Computed values

* tetragonal Co2NiS4 in I41/amd, Ni-site Cu (Cu_Ni), 1 of 4 replaced: LDA DOS near E_F (about ±0.4 eV) 0.497 states/eV per atom
* 1T-PtSe2, neutral native Pt interstitial (Pt_i), -1.5% biaxial strain in the (0001) plane, 27-atom supercell: GFN1-xTB (tight binding) DOS near E_F (about ±0.4 eV) 0.441 states/eV per atom
* tetragonal Al5TaTi2 in P4/mmm: PBEsol DOS near E_F (about ±0.4 eV) 0.517 states/eV per atom
* rhombohedral InP3 in R-3m, P-site As (As_P), As doping level: 4.17%: PBEsol (remark: doubtful) DOS near E_F (about ±0.4 eV) 0.142 states/eV per atom
* CaGa2Sb2 in R-3m: LAK DOS near E_F (about ±0.4 eV) 0.045 states/eV per atom
* Zr3NbC4 in R-3m: r2SCAN DOS near E_F (about ±0.4 eV) 0.228 states/eV per atom
* YRe2SiC in Cmcm: rev-vdW-DF2 DOS near E_F (about ±0.4 eV) 0.490 states/eV per atom
* monoclinic IrPtSi4Ti2 in Pm, Ti-site Zr (Zr_Ti) (site 2 of 2), 1 of 8 replaced: r2SCAN DOS near E_F (about ±0.4 eV) 0.401 states/eV per atom
* hexagonal N2VW in P-6m2, vanadium-site Co (Co_V) (site 1 of 2), Co doping level: 11.1%: LDA DOS near E_F (about ±0.4 eV) 0.451 states/eV per atom, spin polarization P close to the Fermi level -6.09 %, net spin magnetisation per cell 1.725 μB, maximum spin magnetic moment on a single atom 1.211 μB
* trigonal MoNbS2Se2 in P3m1, neutral S vacancy (V_S) (next to 3 Mo), 24-atom supercell: optB88-vdW DOS near E_F (about ±0.4 eV) 0.467 states/eV per atom
* orthorhombic Ge3Si5W4 in Amm2: r2SCAN DOS near E_F (about ±0.4 eV) 0.148 states/eV per atom
* rhombohedral Sb, substitutional Pb (Pb_Sb), 3.12% Pb doping, -1% biaxial strain in the (0001) plane: PBEsol DOS near E_F (about ±0.4 eV) 0.274 states/eV per atom